[TM] TaNiSi (space group No. 189): density of states within about 0.4 eV of the Fermi level = 0.664 states/eV per atom
[DFT-HSE06] Co2HfSi2 (space group No. 139), Hf-site In, 1 in 5: density of states within about 0.4 eV of the Fermi level = 0.279 states/eV per atom
[DFT-PBEsol] Mn3Al (space group No. 221): density of states within about 0.4 eV of the Fermi level = 1.361 states/eV per atom, spin polarisation near the Fermi level = 37.95 %, largest spin moment on one atom = 1.503 μB, magnetocrystalline anisotropy (positive for an easy axis) = 0.000 meV/atom, magnetocrystalline anisotropy per volume (positive for an easy axis) = 0.000 MJ/m³, orbital moment of the most magnetic element = 0.009 μB
[DFT-PBEsol] WMo2Ru5 (space group No. 42), neutral B interstitial defect, 32-atom cell: density of states within about 0.4 eV of the Fermi level = 0.788 states/eV per atom
[DFT-PBEsol] SrAg2AlSe4 (space group I222): density of states within about 0.4 eV of the Fermi level = 0.283 states/eV per atom
[DFT (LDA)] HfNb5B4 (space group No. 83): density of states within about 0.4 eV of the Fermi level = 0.426 states/eV per atom
[DFT-HSE06] InSn (space group Pmmn), Zn substituting for In, 6.25% Zn: density of states within about 0.4 eV of the Fermi level = 0.425 states/eV per atom
[DFT-r2SCAN] luzonite (Cu3AsS4): density of states within about 0.4 eV of the Fermi level = 0.181 states/eV per atom
[r2SCAN+SOC] Ba2Mg2Ga (space group No. 15): density of states within about 0.4 eV of the Fermi level = 0.626 states/eV per atom
[DFT-HSE06] Ca4Cu3Zn (space group No. 25), neutral native Cu interstitial, 32-atom cell: density of states within about 0.4 eV of the Fermi level = 0.475 states/eV per atom
[DFT (LDA)] MoAl4 (space group No. 8), Al-site Ga (site 6 of 7), 1 in 24: density of states within about 0.4 eV of the Fermi level = 0.365 states/eV per atom
[DFT-PBEsol] NbIr2 (space group No. 2): density of states within about 0.4 eV of the Fermi level = 0.731 states/eV per atom
[DFT-PBEsol] BaAu3Ge (space group No. 129): density of states within about 0.4 eV of the Fermi level = 0.382 states/eV per atom
[DFT-r2SCAN] Pt6Cu2Zn (space group Fmmm): density of states within about 0.4 eV of the Fermi level = 0.831 states/eV per atom
[BEEF-vdW] LaPdZn (space group No. 157), La-site Y, 1 in 9: density of states within about 0.4 eV of the Fermi level = 0.700 states/eV per atom
[WC] NbPd14Zn (space group No. 123), Pd-site In (site 1 of 5), 1 in 28 (remark: doubtful: the average over energy may be far from the value at the Fermi level itself, and can even change the other way): density of states within about 0.4 eV of the Fermi level = 0.970 states/eV per atom
[DFT-PBEsol] BaSr2Fe2PbO9 (space group P-3m1): density of states within about 0.4 eV of the Fermi level = 0.301 states/eV per atom, spin polarisation near the Fermi level = -33.01 %, largest spin moment on one atom = 2.889 μB
[DFT-HSE06] CaCu2Al (space group No. 194), neutral Ca-on-Al antisite, 32-atom cell: density of states within about 0.4 eV of the Fermi level = 0.396 states/eV per atom
[optPBE-vdW] Ti3GeN (space group No. 63): density of states within about 0.4 eV of the Fermi level = 0.570 states/eV per atom
[SCAN+rVV10] Pt2Se3Te (space group No. 10), neutral Se monovacancy (site 3 of 3), 24-atom cell: density of states within about 0.4 eV of the Fermi level = 0.293 states/eV per atom
[DFT-r2SCAN] Y3Pd2 (space group P4/mbm), neutral Y interstitial, 30-atom cell (remark: doubtful: a label or description may not fit the structure that was computed): density of states within about 0.4 eV of the Fermi level = 0.881 states/eV per atom
[DFT-HSE06] Ba4In2O (space group No. 11), O-site C, 1 in 4: density of states within about 0.4 eV of the Fermi level = 0.623 states/eV per atom
[DFT-HSE06] Pt2Al3 (space group No. 164), neutral Pt-on-Al antisite (11-fold site), 45-atom cell: density of states within about 0.4 eV of the Fermi level = 0.180 states/eV per atom
[optB88-vdW] NbIrCu4 (space group No. 216): density of states within about 0.4 eV of the Fermi level = 0.351 states/eV per atom